First-principles data

formula & case & theory & remark & equilibrium defect charge at E$_{F}$ − E$_{V}$ = 0, referenced to the 4H-SiC valence band [e] & defect charge state with the Fermi level at the conduction band edge of 4H-SiC [e] \\
\hline
O vacancy plus 2 H close to the interface between SiO$_{2}$ and 4H-polytype SiC(11-20) & 0.6 Å into the a-SiO$_{2}$ from interface 1 & HISS & one site in one model; shallow levels aren't counted; the passivant doesn't stay bonded at the defect; the defect moves or rebonds away from this site & 1 & 0.00 \\